Simulation summary

MoVS3Se [P1], Mo-site Ta (Ta_Mo) (next to 4 S and 2 Se), 1 in 4; HSE06+D3(BJ) (remark: doubtful: it includes the strain energy of another functional's geometry); energy of substitution -1.2 eV
chalcopyrite MgSiAs2, Si-site Fe (Fe_Si), 1 in 8; PET-OMat-S (machine-learned potential); energy of substitution 1.6 eV
Ga3AlNAs3 [Pmm2], Ga-site Cd (Cd_Ga) (site 3 of 3), 1 in 12; DFT-HSE06; energy of substitution 1.0 eV
P4N6O [Pnnm], P-site Sb (Sb_P) (next to 4 N), 1 in 16; MS1 (remark: doubtful: it includes the strain energy of another functional's geometry); energy of substitution 4.6 eV
K2TaSnO6 [Fm-3m], Sn-site Sb (Sb_Sn), 1 in 4; PET-MAD-S 1.6 (machine-learned potential); energy of substitution -1.3 eV
zircon-type LuVO4 [I4_1/amd], Lu-site Na (Na_Lu), 1 in 6; vdW-DF (remark: doubtful: it includes the strain energy of another functional's geometry); energy of substitution 9.0 eV
Sc2ZnO4 [R3m], O-site F (F_O) (site 2 of 4), 1 in 16; r²SCAN+rVV10; energy of substitution 1.7 eV
FePd3 [P63/mmc], Co substituting for Fe, 1 in 6; DFT-PBEsol; energy of substitution 0.6 eV
FrKAg2Te2 [P-3m1], S substituting for Te, 1 in 8; DFT-HSE06 (remark: doubtful: it includes the strain energy of another functional's geometry); energy of substitution 0.3 eV
In3Ga3B2As8 [Pm], In-site Mg (Mg_In) (site 1 of 3), 1 in 6; PET-OMat-S (machine-learned potential); energy of substitution -0.4 eV
HfTiGa2 [P4/mmm], Hf-site W (W_Hf), 1 in 8; DFT-r2SCAN; energy of substitution 1.2 eV
LiLuC2O6 [R-3], Hg substituting for Li, 1 in 4; r²SCAN+D4; energy of substitution 5.7 eV
NiAs-type AlP [P63/mmc], O substituting for P, 1 in 24; SCAN (remark: doubtful: it includes the strain energy of another functional's geometry); energy of substitution -3.3 eV
V3B2 [P4/mbm], vanadium-site Sb (Sb_V) (12-fold site), 1 in 18; SevenNet-l3i5 (machine-learned potential); energy of substitution 2.3 eV
Ta5NbC3 [P3m1], Ta-site W (W_Ta) (site 4 of 5), 1 in 20; r²SCAN+SOC (remark: doubtful: it includes the strain energy of another functional's geometry); energy of substitution 1.0 eV
ZrTiTa2Si8 [C2], Ta-site vanadium, 1 in 6; SG4 (remark: doubtful: it includes the strain energy of another functional's geometry); energy of substitution 0.1 eV
Be2Cd2Zn3S7 [Cm], Cd-site Cu (Cu_Cd) (site 2 of 2), 1 in 6; vdW-DF2 (remark: doubtful: it includes the strain energy of another functional's geometry); energy of substitution 1.2 eV
Pb2SeTe [Pm], Te-site As (As_Te) (site 3 of 3), 1 in 6; SOGGA (remark: doubtful); energy of substitution 0.9 eV
In3Ga5P7As [Pmm2], Ga-site Pb (Pb_Ga) (site 4 of 5), 1 in 10; N12 (remark: doubtful: it includes the strain energy of another functional's geometry); energy of substitution 2.0 eV
Y6PtTe3S2 [C2/m], Te-site Br (Br_Te) (site 1 of 2), 1 in 12; DFT-PBEsol; energy of substitution 0.2 eV
La2AgF8 [C2/m], La-site Ba (Ba_La), 1 in 6; DFT-HSE06; energy of substitution 4.6 eV
NbRu2Al [Fm-3m], Ag substituting for Nb, 1 in 8; DFT-r2SCAN; energy of substitution 3.5 eV
WSTe, W-site Mo (Mo_W) (6-fold site) in a sheet, 1 in 12; MACE-MPA-0 (machine-learned potential); energy of substitution -0.5 eV
r-TiAl2, Ti-site Ta (Ta_Ti), 1 in 8; DFT (LDA) (remark: doubtful: it includes the strain energy of another functional's geometry); energy of substitution 0.6 eV
Sr2Rh2Ga3 [C2/m], Rh-site Ru (Ru_Rh), 1 in 8; SevenNet-0 (machine-learned potential) (remark: doubtful: it relaxed to a cell whose proportions differ from the given one's by over 8%); energy of substitution 1.0 eV
L21 Co2FeAl, Al-site Ga (Ga_Al), 1 in 8; r²SCAN+rVV10; energy of substitution 0.5 eV
Cu2ZnSnS4 [Pmn2_1], S-site Se (Se_S) (site 1 of 3), 1 in 16; DFT-PBEsol; energy of substitution 0.3 eV
Ti2Mo2Rh [I4/mmm], Mo-site Hf (Hf_Mo), 1 in 10; DFT-r2SCAN; energy of substitution 0.8 eV
LiAlSi2O6 [C222], Al-site Ge (Ge_Al), 1 in 4; MS1 (remark: doubtful: it includes the strain energy of another functional's geometry); energy of substitution 6.3 eV
NiZnAl4 [Fddd], Al-site Si (Si_Al), 1 in 16; DFT-HSE06; energy of substitution 0.2 eV
Cd2HgSe3 [R3], Ga substituting for Cd (site 2 of 2), 1 in 8; r²SCAN+D4 (remark: doubtful); energy of substitution 0.8 eV
Cs4CdZnPb2 [C2/m], Zn-site Al (Al_Zn), 1 in 4; DFT-HSE06; energy of substitution 0.7 eV